At the r2SCAN+rVV10 with HSE06 band edges level, the LuN(100)/AgGaS2(110) interface shows a valence band offset E_v(film) − E_v(substrate) of 1.68 eV and a conduction band offset E_c(film) − E_c(substrate) of 0.473 eV.

According to r2SCAN, HfFeAl (Amm2, #38) has a volumetric mass density of 9.24 g/cm^3, an energy above the convex hull of competing phases of 9 meV atom⁻¹, an energy of cohesion of 5.26 eV per atom and a D(E_F) of 0.56 per eV per atom.

According to r2SCAN+rVV10, P-4m2 InGaP2(112) [zincblende (110)] on I-42d CuGaS2(101), fit 2 has a separation work of 0.955 J/m², a d_min (film–substrate) of 2.18 Å and an interface dipole Δ of -0.0906 eV.

At the r2SCAN+rVV10 level, Gd2Sn2O7(110)/InP(110) shows a separation work of 0.673 J/m², a d_min (film–substrate) of 1.64 Å and an interface dipole Δ of -0.660 eV.